First-principles data

crystal; space group; functional; result
langbeinite-type K2Ca2(SO4)3; P2_13, cubic; r²SCAN; "per-atom electron population of the occupied K(3p) states 6.0; mean energy of the filled potassium 3p states measured from the valence band edge -11.18 eV; per-atom electron population of the occupied S(3p) states 1.2; mean energy of the filled sulfur 3p states measured from the valence band edge -5.89 eV; per-atom electron population of the occupied O(2p) states 5.0; mean energy of the filled oxygen 2p states measured from the valence band edge -2.56 eV"
Ga5Al2; P4/mbm, tetragonal; r²SCAN; "main component V_zz of the EFG tensor at Al 0.76 ×10²¹ V/m²; Al quadrupolar asymmetry parameter η_Q 0.45; magnitude of e²qQ/h at the Al site 2.71 MHz; position of the highest-frequency peak in the aluminum NQR spectrum 0.783 MHz"
CsMnSb; P4/nmm; r²SCAN+rVV10; bulk elastic modulus 22 GPa
SbOF3; P212121; r²SCAN; "bulk/shear modulus ratio 1.45; v_l 4.28 km s⁻¹; S-wave velocity V_S 2.57 km s⁻¹; average speed of sound 2.84 km s⁻¹; T_D 358 K; minimum lattice thermal conductivity 0.94 W/m-K"